Crystal  Case  Functional  Remark  Work function Φ [eV]
GeSSe  isolated sheet  DFT (LDA)  doubtful  6.02
Sn2S2SeTe  isolated sheet  DFT (LDA)  doubtful: the cells may differ in a second way, such as a distortion that only some of them made, so their differences needn't come from the stated change  5.17
NbSe2  isolated sheet  DFT-PBE  -  5.52
NbS2  isolated sheet, at the lattice parameters of MoS2  DFT-PBE  -  5.34
NbSSe  sheet  DFT-PBEsol  doubtful  5.85
NbSnS4  sheet  DFT-PBE  -  5.71
HfSnSe2Te2  sheet, +4% uniaxial strain in its plane, at right angles to a shortest lattice vector, other dimensions held  DFT-PBE  doubtful  5.56
C  isolated sheet, uniaxial strain εyy = -1%, y in-plane and ⊥ shortest lattice vector  DFT-r2SCAN  -  4.23
Sn2WCrS8  isolated sheet, biaxial in-plane strain ε = +1.5%  optB86b-vdW  doubtful  3.95
CoO2  isolated sheet, uniaxial strain εyy = +1.6%, y in-plane and ⊥ shortest lattice vector  WC  -  7.74
VSnS2Se2  sheet, -1.5% uniaxial strain in its plane, at right angles to a shortest lattice vector  DFT-PBE  -  5.65
Ge  isolated sheet  PBE+D3(BJ)  doubtful  4.62
FeI2  isolated sheet, biaxial in-plane strain ε = +2%  DFT-r2SCAN  not the ground state  5.20
SnS2  isolated sheet, at the lattice parameters of WS2  DFT (LDA)  -  5.51
WPtS2Se2  isolated sheet  DFT-r2SCAN  -  5.22
VHfS2Se2  isolated sheet, uniaxial Δa/a0 = +2%, with a the shortest lattice vector  PW91  doubtful  5.47
Sn3WS4Se4  isolated sheet  DFT-PBE  doubtful  5.31
HfZrTaS6  isolated sheet, biaxial in-plane strain ε = +0.75%  DFT-PBEsol  -  5.33
TaPbSe2S2  isolated sheet  DFT-r2SCAN  doubtful  5.69
GeSc2Se2Te2  isolated sheet  DFT-r2SCAN  doubtful  4.73
ordered ReS1.5Se0.5  isolated sheet  DFT (LDA)  doubtful  4.53
GeIn2STe3  isolated sheet, at the lattice parameters of GeAs2STe3  DFT-PBE  -  4.74
ordered MoSe0.5Te1.5  isolated sheet, biaxial in-plane strain ε = +3%  DFT (LDA)  doubtful  4.75
ReSeTe  isolated sheet  DFT (LDA)  doubtful  3.57
Nb2CO2  isolated sheet  DFT-r2SCAN  -  5.71
SnP5  sheet  DFT-r2SCAN  -  4.96
WReSSe3  sheet  DFT-PBEsol  doubtful  4.12
WTiSe3Te  isolated sheet, biaxial in-plane strain ε = +1.5%  DFT-r2SCAN  doubtful  5.68
HfSiTe  isolated sheet, biaxial in-plane strain ε = +1%  DFT-PBEsol  -  4.70
Zr2Pt2Te3Se5  isolated sheet  DFT-PBE  doubtful  4.66
NbWS2Se2  isolated sheet, biaxial in-plane strain ε = +1.6%  DFT-PBE  doubtful  5.46
MoReS4  sheet  DFT-PBEsol  -  4.42